Simulation summary

hybrid DFT (HSE06) predicts that B substituting for N (5-fold site) in Ta4N5 [I4/m] (1 in 20) has a density of states within about 0.4 eV of the Fermi level of 0.128 states/eV per atom.